Calculated properties

1. TiCoPdSn [I-4m2]: r2SCAN meta-GGA first-neighbor distance r(Co–Sn) 2.73 Å, first-neighbor distance r(Ti–Co) 2.73 Å, first-neighbor distance r(Ti–Pd) 2.73 Å
2. W2Fe [I4/mcm]: r2SCAN meta-GGA minimum Fe–Fe interatomic distance 2.42 Å, first-neighbor distance r(W–Fe) 2.52 Å
3. Ti4MoNi [P4/mmm]: r2SCAN meta-GGA first-neighbor distance r(Ti–Ni) 2.64 Å, first-neighbor distance r(Ti–Mo) 2.68 Å
4. Ti3CAsN [P-3m1]: r2SCAN meta-GGA first-neighbor distance r(Ti–N) 2.09 Å, first-neighbor distance r(Ti–C) 2.12 Å, first-neighbor distance r(Ti–As) 2.59 Å
5. ZrTiO4 [Cmmm]: r2SCAN meta-GGA first-neighbor distance r(Ti–O) 1.96 Å, first-neighbor distance r(Zr–O) 2.08 Å
6. Sc12Ni6Ga [Im-3]: r2SCAN meta-GGA minimum Ni–Ni interatomic distance 2.33 Å, first-neighbor distance r(Sc–Ni) 2.45 Å, first-neighbor distance r(Sc–Ga) 3.14 Å
7. TiSbS2 [R-3m]: r2SCAN meta-GGA first-neighbor distance r(Ti–S) 2.43 Å, first-neighbor distance r(Sb–S) 2.75 Å
8. CsKOsBr6 [C2]: r²SCAN+rVV10 first-neighbor distance r(Os–Br) 2.48 Å, first-neighbor distance r(K–Br) 3.22 Å, first-neighbor distance r(Cs–Br) 3.46 Å